First-principles data

r2SCAN predicts that nickel interstitial in amorphous MgSiO3 (charge state +2, ground-state site in each structural model, averaged over models) (remark: this method missed its lab check; a learned potential made the glass) has a shortest Ni–X distance (X = any atom) of 1.97 angstrom.